Computed values

an isolated pair of neutral B and Re atoms, lowest electronic state found, classical scattering by the repulsive part of the potential, by centre-of-mass energy
functional: scalar-relativistic CCSD(T)
remark: not checked against measurements
diffusion cross section at 100 eV: 2.53 Å²
diffusion cross section at 300 eV: 1.48 Å²
diffusion cross section at 1000 eV: 0.716 Å²
diffusion cross section at 3000 eV: 0.327 Å²

decomposition of adsorbed CHCHCH to adsorbed C2H2 and adsorbed CH on Al/Rh-terminated RhAl(110)
functional: r²SCAN+rVV10//rev-vdW-DF2
remark: not checked against measurements
reaction energy at infinite separation of the adsorbed species: 0.02 eV

a-In–Ga–Zn–O with cation ratio In:Ga:Zn = 2:2:1, O atom (of a hydroxyl; neighbours In at 2.16 Å (which has 5 O), In at 2.24 Å (6 O), In at 2.30 Å (6 O); H at 1.020 Å; 1.02 Å from the defect) at interstitial H (charge +1; as a hydroxyl; nearest metals In at 2.3 Å, In at 2.6 Å, In at 2.7 Å, In at 2.7 Å and Ga at 3.0 Å)
functional: LAK on r²SCAN geometries
remark: such values missed their lab check; a learned potential made the glass; includes a lasting rearrangement of the glass; the sign means little, as η is near 1
C_Q(¹⁷O): -2.82 MHz
η_Q: 1

HCl adsorbed on Si-terminated tetragonal MoSi2(112) precovered with 8.1 Cl per nm², 1.24 nm² cell
functional: rev-vdW-DF2
remark: this method missed its lab check on clean surfaces; the surface itself rearranges; the layer rearranges into a lower form than its reference; may include a further rebuilding of the surface
surface binding energy of the adsorbate, E_b (negative if bound): -0.20 eV
adsorption energy difference from the bare surface (positive if weaker): 0.08 eV